Compound, Space group, Functional, Result
ScZr2Sn2, P4/mbm, r²SCAN, magnitude of e²qQ/h at the Zr site 10.6 MHz; highest Zr NQR frequency 3.12 MHz; Sn-site V_zz 8.86 ×10²¹ V/m²; η_Q(Sn) 0.15
BNH2Br2, Cmc2_1, r2SCAN+rVV10, magnitude of e²qQ/h at the N site 0.542 MHz; highest N NQR frequency 0.533 MHz; H-site V_zz 3.04 ×10²¹ V/m²; η_Q(H) 0.01; magnitude of e²qQ/h at the H site 0.210 MHz; highest H NQR frequency 0.158 MHz
ZnMnZrS4, Imma, r²SCAN, magnitude of e²qQ/h at the Mn site 18.6 MHz; highest Mn NQR frequency 5.52 MHz; Zr-site V_zz -2.94 ×10²¹ V/m²; η_Q(Zr) 0.88; magnitude of e²qQ/h at the Zr site 12.5 MHz; highest Zr NQR frequency 3.38 MHz
CaAu10In, Pmmm, r²SCAN, magnitude of e²qQ/h at the In site 261 MHz; highest In NQR frequency 43.1 MHz
LiNbO3-type magnesium titanate, R3c, r²SCAN, magnitude of e²qQ/h at the Ti site 16.1 MHz; highest Ti NQR frequency 3.45 MHz; O-site V_zz 2.30 ×10²¹ V/m²; η_Q(O) 0.85; magnitude of e²qQ/h at the O site 1.42 MHz; highest O NQR frequency 0.385 MHz
Fe(SCN)2 (iron(II) thiocyanate), C2/m, r2SCAN+rVV10, magnitude of e²qQ/h at the N site 1.69 MHz; highest N NQR frequency 1.33 MHz; S-site V_zz 20.6 ×10²¹ V/m²; η_Q(S) 0.09; magnitude of e²qQ/h at the S site 34.6 MHz; highest S NQR frequency 17.3 MHz
HfTiSnC, P-6m2, r²SCAN, magnitude of e²qQ/h at the Ti site 9.86 MHz; highest Ti NQR frequency 2.11 MHz; C-site V_zz 0.18 ×10²¹ V/m²; η_Q(C) 0.00
KMgRuCl6, P312, r2SCAN+rVV10, magnitude of e²qQ/h at the Mg site 1.09 MHz; highest Mg NQR frequency 0.311 MHz; Ru-site V_zz 17.0 ×10²¹ V/m²; η_Q(Ru) 0.69; magnitude of e²qQ/h at the Ru site 189 MHz; highest Ru NQR frequency 52.6 MHz
NbVCTe2, P3m1, r2SCAN+rVV10, magnitude of e²qQ/h at the V site 0.779 MHz; highest V NQR frequency 0.167 MHz; C-site V_zz 0.28 ×10²¹ V/m²; η_Q(C) 0.00
TiCuIn, P6_3/mmc, r²SCAN, magnitude of e²qQ/h at the Cu site 7.26 MHz; highest Cu NQR frequency 3.64 MHz; In-site V_zz 13.5 ×10²¹ V/m²; η_Q(In) 0.01; magnitude of e²qQ/h at the In site 252 MHz; highest In NQR frequency 42.0 MHz
Rb2SrOs2O7, I4/mmm, r²SCAN, magnitude of e²qQ/h at the Sr site 5.04 MHz; highest Sr NQR frequency 0.840 MHz
PdPt7Bi2Sb2, I4/mmm, r²SCAN, magnitude of e²qQ/h at the Bi site 136 MHz; highest Bi NQR frequency 22.6 MHz; Sb-site V_zz -20.8 ×10²¹ V/m²; η_Q(Sb) 0.00; magnitude of e²qQ/h at the Sb site 273 MHz; highest Sb NQR frequency 81.8 MHz